First-principles data

| Compound | System | Method | Remark | Trap energy E_T − E_V for the +2/0 transition, with respect to the a-Al₂O₃ valence band [eV] |
|---|---|---|---|---|
| O-deficient site (V_O) with added S close to the a-Al₂O₃/a-SiO₂ interface | depth in a-Al₂O₃ = 0.6 Å, relative to interface 1 | DFT (r2SCAN) | one site in one model; the glass itself may hold the carrier; includes a wider rearrangement of the stack; its depth differs with its charge; the same calculation in HSE06 missed its lab check | 0.42 |